Calculated properties

Task: estimate the GGA-PBEsol result for silicon replacing gallium in ordered Ga0.5Al0.5N [Pmc2_1] (site fraction 1/8).
Answer: cell parameter a 3.150 Å, length of lattice vector b 5.431 Å, cell parameter along the c axis 5.107 Å, mean distance between the dopant and its 4 nearest neighbours 1.786 Å and lattice volume change on a per-atom basis 0.071 %

Task: estimate the GGA-PBE result for Au4N3Cl3 [C2].
Answer: cell parameter a 11.56 Å, length of lattice vector b 5.132 Å, cell parameter along the c axis 8.138 Å, density 7.958 g/cm^3, mean nearest-neighbour (NN) spacing 2.144 Å and conventional unit cell angle β 126.0 deg

Task: estimate the r²SCAN result for LiNaSiH6 [F-43m].
Answer: cell parameter a 6.976 Å, density 1.253 g/cm^3, mean nearest-neighbour (NN) spacing 1.722 Å and shortest interatomic distance 1.590 Å

Task: estimate the GGA-PBE result for GaGe17Si6 [P1].
Answer: cell parameter a 8.023 Å, length of lattice vector b 8.024 Å and cell parameter along the c axis 10.66 Å